First-principles data

TiN (100), bare, MoOF4 adsorbed on a full inhibitor layer of butanethiol (bound by BuSH → C4H9S* + ½ H2; 5.6 per nm²), less one molecule per cell,, 1.78 nm² supercell, gas pressure 10 Pa
functional: transition-state theory on optB88-vdW//r2SCAN+rVV10
remark: not checked against measurements; it binds more strongly between the inhibitors; the adsorbed precursor is ionized, so this holds only at about one per cell; the reference layer relaxed to a lower form; with estimated vibrations
common logarithm of the fraction of sites occupied by the intact molecule at equilibrium at 400 °C, disregarding reactions: -6.3

bare Ru(0001) slab, bis(ethylcyclopentadienyl)ruthenium adsorbed on a full inhibitor layer of pentanenitrile (bound by BuCN → C5H8N* + ½ H2; 2.5 per nm²), 1.57 nm² supercell, gas pressure 10 Pa
functional: transition-state theory on rev-vdW-DF2//r2SCAN+rVV10
remark: not checked against measurements; with estimated vibrations
common logarithm of the fraction of sites occupied by the intact molecule at equilibrium at 250 °C, disregarding reactions: -7.8

non-crystalline SiO2 with 4.1 surface OH groups per square nanometer, TiCl4 adsorbed on a full inhibitor layer of acetic acid (bound by AcOH + OH* → C2H3O2* + H2O; 3.4 per nm²), 1.45 nm² supercell, gas pressure 10 Pa
functional: transition-state theory on r2SCAN+rVV10
remark: not checked against measurements; one patch of a glass that a learned potential made; the slab has a lower form; with estimated vibrations
common logarithm of the fraction of sites occupied by the intact molecule at equilibrium at 250 °C, disregarding reactions: -5.4

non-crystalline HfO2 with 6.7 surface OH groups per square nanometer, (cyclopentadienyl)tris(dimethylamido)hafnium adsorbed on a full inhibitor layer of HCOOH (bound by HCOOH + OH* → CHO2* + H2O; 6.7 per nm²), 1.19 nm² supercell, gas pressure 10 Pa
functional: transition-state theory on ωB97M-V//r2SCAN+rVV10
remark: not checked against measurements; one patch of a glass that a learned potential made; with estimated vibrations
common logarithm of the fraction of sites occupied by the intact molecule at equilibrium at 250 °C, disregarding reactions: -4.8

non-crystalline Al2O3 with 7.2 surface OH groups per square nanometer, Mo(CO)6 adsorbed on a full inhibitor layer of trichloro(propyl)silane (bound by Si(nPr)Cl3 + H* → SiC3H7Cl2* + HCl; 2.7 per nm²), 1.11 nm² supercell, gas pressure 10 Pa
functional: transition-state theory on ωB97M-V//r2SCAN+rVV10
remark: not checked against measurements; one patch of a glass that a learned potential made; the slab has a lower form; with estimated vibrations
common logarithm of the fraction of sites occupied by the intact molecule at equilibrium at 250 °C, disregarding reactions: -5.6

(0001) surface of β-Si3N4 with 6.0 OH and 6.0 NH groups per square nanometre, bis(ethylcyclopentadienyl)ruthenium adsorbed on a full inhibitor layer of bis(dimethylamino)dimethylsilane (bound by SiMe2(NMe2)2 + H* → SiC4H12N* + C2H7N; 2.0 per nm²), 1.50 nm² supercell, gas pressure 10 Pa
functional: transition-state theory on r2SCAN+rVV10
remark: not checked against measurements; the slab has a lower form; with estimated vibrations
common logarithm of the fraction of sites occupied by the intact molecule at equilibrium at 250 °C, disregarding reactions: -9.5

bare Cu(111) slab, trimethylaluminium adsorbed on a full inhibitor layer of acetic acid (bound by AcOH → C2H3O2* + ½ H2; 6.7 per nm²), 1.48 nm² supercell, gas pressure 10 Pa
functional: transition-state theory on rev-vdW-DF2//r2SCAN+rVV10
remark: not checked against measurements; with estimated vibrations
common logarithm of the fraction of sites occupied by the intact molecule at equilibrium at 250 °C, disregarding reactions: -9.4

amorphous TiO2 with 4.1 OH per nm², MoO2Cl2 adsorbed on a full inhibitor layer of bis(dimethylamino)dimethylsilane (bound by SiMe2(NMe2)2 + H* → SiC4H12N* + C2H7N; 2.0 per nm²), 1.46 nm² cell, gas at 10 Pa
functional: transition-state theory on optB88-vdW//r2SCAN+rVV10
remark: not checked against measurements; one patch of a glass that a learned potential made; with estimated vibrations
common logarithm of the fraction of sites occupied by the intact molecule at equilibrium at 400 °C, disregarding reactions: -4.2

bare W(110) slab, (cyclopentadienyl)tris(dimethylamido)hafnium adsorbed on a full inhibitor layer of butylamine (bound by BuNH2 → C4H10N* + ½ H2; 6.1 per nm²), 1.48 nm² supercell, gas pressure 10 Pa
functional: transition-state theory on optB88-vdW//r2SCAN+rVV10
remark: not checked against measurements; with estimated vibrations
common logarithm of the fraction of sites occupied by the intact molecule at equilibrium at 250 °C, disregarding reactions: -8.4

bare Mo(110), MoO2Cl2 adsorbed on a full inhibitor layer of trimethylamine (bound by NMe3 → C3H8N* + ½ H2; 3.3 per nm²), 1.54 nm² cell, gas at 10 Pa
functional: transition-state theory on optB88-vdW//r2SCAN+rVV10
remark: not checked against measurements; with estimated vibrations
common logarithm of the fraction of sites occupied by the intact molecule at equilibrium at 400 °C, disregarding reactions: 0.0